Simulation summary

Compound & Case & Method & Remark & Initial-state O 1s core-level binding energy shift relative to the O average in the defect-free film [eV] & Initial-state oxygen 1s core-electron binding energy minus that of the same atom without the defect [eV] \\
\hline
amorphous indium zinc oxide with an atomic In:Zn ratio of 1:5 & O atom (bonded to 1 In and 3 Zn; 3.23 Å from the defect) at an O vacancy (charge +2; the missing O was bonded to 4 Zn; nearest metals Zn at 1.9 Å, Zn at 2.0 Å, Zn at 2.1 Å, Zn at 2.5 Å and Zn at 2.9 Å) & r2SCAN meta-GGA & not checked against measurements; a learned potential made the glass; without the cell's charged background, about 0.2 eV higher per unit of positive charge; with the core hole its sign may differ & 0.04 & -0.54 \\
amorphous gallium zinc oxide with an atomic Ga:Zn ratio of 1:2 & O atom (bonded to 4 Zn; 3.27 Å from the defect) at an O vacancy (charge 0; the missing O was bonded to 2 Ga and 1 Zn; nearest metals Ga at 1.5 Å, Ga at 1.6 Å, Zn at 2.0 Å, Zn at 2.7 Å and Zn at 3.6 Å) & r2SCAN meta-GGA & not checked against measurements; a learned potential made the glass; with the core hole its sign may differ & 0.29 & 0.20 \\
amorphous indium gallium zinc oxide with an atomic ratio of In:Ga:Zn = 1:3:2 & O atom (bonded to 1 In and 2 Ga; 3.97 Å from the defect) at an O vacancy (charge +2; the missing O was bonded to 2 In, 1 Ga and 1 Zn; nearest metals In at 2.1 Å, Ga at 2.2 Å, Zn at 2.5 Å, Zn at 3.6 Å and In at 3.6 Å) & r2SCAN meta-GGA & not checked against measurements; a learned potential made the glass; without the cell's charged background, about 0.2 eV higher per unit of positive charge; with the core hole its sign may differ & 0.41 & -0.20 \\
amorphous indium gallium zinc oxide with an atomic ratio of In:Ga:Zn = 3:1:1 & O atom (bonded to 3 In and 1 Zn; 3.75 Å from the defect) at an O vacancy (charge 0; the missing O was bonded to 3 In and 1 Ga; nearest metals In at 2.1 Å, In at 2.1 Å, Ga at 2.2 Å, In at 2.4 Å and In at 2.6 Å) & r2SCAN meta-GGA & not checked against measurements; a learned potential made the glass; it may ionize in a larger cell; with the core hole its sign may differ & 0.19 & 0.22 \\
amorphous indium gallium zinc oxide with an atomic ratio of In:Ga:Zn = 2:1:1 & O atom (bonded to 2 In, 1 Ga and 1 Zn; to 1 In, 1 Ga and 1 Zn without the defect; 3.88 Å from the defect) at interstitial H (charge -1; as H on metal; nearest metals In at 1.8 Å, Ga at 2.4 Å, In at 2.6 Å, In at 3.2 Å and Zn at 3.4 Å) & r2SCAN meta-GGA & not checked against measurements; a learned potential made the glass; usually not the lowest form at this charge; includes a lasting rearrangement of the glass; without the cell's charged background, about 0.2 eV higher per unit of positive charge; with the core hole its sign may differ & 0.12 & 0.38 \\
amorphous InGaZnO₄ quenched at 3 K/ps & O atom (bonded to 2 In, 1 Ga and 1 Zn; 3.90 Å from the defect) at an O vacancy (charge +2; the missing O was bonded to 2 In and 2 Ga; nearest metals Ga at 2.0 Å, Ga at 2.3 Å, In at 2.5 Å, In at 2.5 Å and Ga at 3.0 Å) & r2SCAN meta-GGA & not checked against measurements; a learned potential made the glass; without the cell's charged background, about 0.2 eV higher per unit of positive charge; with the core hole its sign may differ & 0.58 & 0.49 \\
amorphous In-Ga-Zn oxide (In:Ga:Zn = 5:1:6) & O atom (bonded to 4 In; 2.90 Å from the defect) at interstitial H (charge -1; as H on metal; nearest metals In at 1.9 Å, In at 1.9 Å, In at 2.8 Å, Zn at 3.0 Å and Zn at 3.2 Å) & r2SCAN meta-GGA & not checked against measurements; a learned potential made the glass; usually not the lowest form at this charge; without the cell's charged background, about 0.2 eV higher per unit of positive charge; with the core hole its sign may differ & 0.17 & 0.09 \\
amorphous indium gallium zinc oxide with an atomic ratio of In:Ga:Zn = 1:3:6 & O atom (bonded to 1 In and 2 Ga; to 1 In, 2 Ga and 1 Zn without the defect; 2.93 Å from the defect) at an O vacancy holding one H (charge -1; as H on metal; the missing O was bonded to 1 Ga and 3 Zn; nearest metals Zn at 1.4 Å, Zn at 1.4 Å, Zn at 1.6 Å, Zn at 3.4 Å and Zn at 3.4 Å) & r2SCAN meta-GGA & not checked against measurements; a learned potential made the glass; metals trap two of the electrons, and in HSE06 such forms are almost never as stable as charge +1; without the cell's charged background, about 0.2 eV higher per unit of positive charge; with the core hole its sign may differ & -0.29 & -0.22 \\
amorphous In-Ga-Zn oxide (In:Ga:Zn = 1:2:1) & O atom (bonded to 2 In, 1 Ga and 1 Zn; 2.77 Å from the defect) at an O vacancy holding one H (charge +1; as H on metal; the missing O was bonded to 2 In and 1 Ga; nearest metals In at 2.0 Å, In at 2.1 Å, Ga at 3.0 Å, In at 3.3 Å and Zn at 3.3 Å) & r2SCAN meta-GGA & not checked against measurements; a learned potential made the glass; without the cell's charged background, about 0.2 eV higher per unit of positive charge; with the core hole its sign may differ & 0.61 & 0.21 \\
amorphous indium gallium oxide with an atomic In:Ga ratio of 1:2 & O atom (bonded to 1 In and 2 Ga; 3.18 Å from the defect) at an O vacancy holding one H (charge +1; as H on metal; the missing O was bonded to 4 In; nearest metals In at 2.1 Å, In at 2.2 Å, In at 2.3 Å, Ga at 3.3 Å and In at 3.6 Å) & r2SCAN meta-GGA & not checked against measurements; a learned potential made the glass; without the cell's charged background, about 0.2 eV higher per unit of positive charge; with the core hole its sign may differ & 0.80 & 0.18 \\
amorphous indium gallium oxide with an atomic In:Ga ratio of 1:1 & O atom (bonded to 2 In and 2 Ga; 2.48 Å from the defect) at an O vacancy (charge +2; the missing O was bonded to 1 In and 2 Ga; nearest metals Ga at 2.3 Å, Ga at 2.3 Å, Ga at 2.6 Å, Ga at 2.8 Å and In at 3.1 Å) & r2SCAN meta-GGA & not checked against measurements; a learned potential made the glass; without the cell's charged background, about 0.2 eV higher per unit of positive charge; with the core hole its sign may differ & 0.43 & 0.42 \\
amorphous indium gallium zinc oxide with an atomic ratio of In:Ga:Zn = 4:1:1 & O atom (bonded to 3 In; 3.29 Å from the defect) at interstitial H (charge -1; as a hydroxyl; nearest metals Zn at 2.3 Å, In at 2.5 Å, In at 2.6 Å, In at 2.6 Å and In at 2.8 Å) & r2SCAN meta-GGA & not checked against measurements; a learned potential made the glass; it may ionize in a larger cell; metals trap two of the electrons, and in HSE06 such forms are almost never as stable as charge +1; without the cell's charged background, about 0.2 eV higher per unit of positive charge; with the core hole its sign may differ & -0.30 & 0.11 \\